DFT results

1. SrMgNH [No. 160]: DFT (PBEsol) ΔH_f -0.57 eV/atom
2. IrBiS [P213]: vdW-DF3-opt1 ΔH_f -0.34 eV/atom
3. Cu2SnSiP4 [I-4]: MACE-MPA-0 (machine-learned potential) ΔH_f -0.08 eV/atom
4. Al6TeO12 [R-3]: HSE06 hybrid DFT ΔH_f -2.58 eV/atom
5. ScTiN₂ [No. 166]: HSE06 hybrid DFT ΔH_f -1.97 eV/atom
6. V₅Al [No. 65]: DFT (PBEsol) ΔH_f -0.10 eV/atom
7. GeSi5 [Imm2]: HSE06 hybrid DFT (remark: doubtful: it includes the strain energy of another functional's geometry) ΔH_f 0.01 eV/atom
8. AlSn₂GeC₃N [No. 6]: DFT-LDA ΔH_f 0.20 eV/atom
9. MgZrNi₂ [No. 123]: SevenNet-l3i5 (machine-learned potential) ΔH_f -0.29 eV/atom
10. Zn₂GaNO₂ [No. 36]: DFT (PBEsol) ΔH_f -1.17 eV/atom
11. Al₃PAsSb [No. 20]: r2SCAN meta-GGA ΔH_f -0.52 eV/atom
12. LaYMn₂Co₂P₄ [No. 21]: OFR2 (remark: doubtful: it includes the strain energy of another functional's geometry) ΔH_f -1.01 eV/atom